DFT results

InPt5, (010)-cut slab, ~12 Å thick, outermost Pt replaced by Ag
functional: HISS
computed E_gap: 0.00 eV

Mg2Cd3S4Te (space group R3m)
functional: GGA-PBEsol
computed E_gap: 0.30 eV

K2MgZrS4 (space group P2/m)
functional: MVS
computed E_gap: 1.73 eV

(100)-oriented tetragonal CsH4KPd surface (space group I-4m2, #119), t_film = 15.2 Å
functional: HSE06 hybrid DFT
computed E_gap: 3.65 eV

(101)-oriented tetragonal PdPt4Zn5 surface (space group P4/mmm, #123), t_film = 11.2 Å
functional: HSE06 hybrid DFT
computed E_gap: 0.00 eV

InVSe2 (space group P-6m2), (11-20) surface, 6.6 Å film
functional: PBEsol+DMFT
computed E_gap: 0.00 eV

tetragonal AlInSrTe4 (space group P4/nbm, #125)
functional: RS-DDH
computed E_gap: 1.47 eV

(110)-oriented tetragonal RhTa8 surface (space group I4/mmm, #139), t_film = 13.6 Å
functional: GGA-PBEsol
computed E_gap: 0.00 eV